First-principles data

* Cu6Zn6Ge (I4/mmm): DFT (r2SCAN) √⟨v_F²⟩ 11.06 10⁵ m/s
* LuNiZnGe$_{2}$ (I-4m2): DFT-PBEsol shear modulus of elasticity 54 GPa, E 141 GPa
* NiMn$_{4}$O$_{5}$ (R-3m): r²SCAN+U magnetic moment 0.00 μB per atom
* LaPd$_{3}$Se$_{4}$ (Pm-3n): r²SCAN, quasi-harmonic to first order direction-averaged linear expansion coefficient α$_{L}$(300 K) computed with the r2SCAN functional 8.4 ppm/K, average linear thermal expansion coefficient from 300 to 1000 K calculated with r2SCAN 8.8 ppm/K, thermodynamic Gruneisen parameter γ$_{th}$ at T = 300 K from the r2SCAN meta-GGA 1.26, α$_{V}$ B$_{T}$ (300 K, r²SCAN) 2.28 MPa/K
* chalcopyrite BeCN$_{2}$ (I-42d): time-dependent r²SCAN energy of the dominant peak in the electron energy-loss spectrum from time-dependent DFT 31.1 eV
* Li$_{2}$Ti$_{3}$Pd$_{2}$AuInAl$_{2}$ (Imm2): B3LYP magnetic moment 0.00 μB per atom
* Ca$_{2}$Nd$_{2}$O$_{3}$N (R-3m): DFT (r2SCAN) (remark: 4f moments left out) magnetic moment 0.00 μB per atom
* Sn$_{2}$TaSe$_{2}$ (P6$_{3}$/mmc): DFT (r2SCAN) second-largest principal plasma energy ħω_p as a fraction of the largest 1, solar absorption efficiency of a flat surface 34 %, daylight transmittance at a film thickness of 10 nm 38 %, plasmonic quality factor −ε$_{1}$/ε$_{2}$ at 633 nm 0.56, optical reflectivity at a wavelength of 633 nm 65 %, reflectance contrast between polarisations at 633 nm 25 points
* InGa$_{2}$As$_{3}$ (I-4m2): r²SCAN+rVV10 magnetic moment 0.00 μB per atom
* AlHfTe$_{3}$ (R-3): DFT (r2SCAN) shear modulus of elasticity 13 GPa, E 33 GPa
* silver indium telluride (AgInTe$_{2}$) (I-42d), temperature: 900, bands: hse06, carriers: holes, doping: 19: strained cells' stresses (r²SCAN+rVV10) P-wave modulus (AMSET input) 63 GPa
* Na2VMoO6 (P1): r²SCAN+U E$_{f}$ -2.20 eV per atom